Simulation summary

Compound; Space group; System; Theory; EA [eV]
ordered Ga0.6Al0.4P0.4Sb0.6(11-20); R3m; 8.3 Å thick film; LDA; 4.2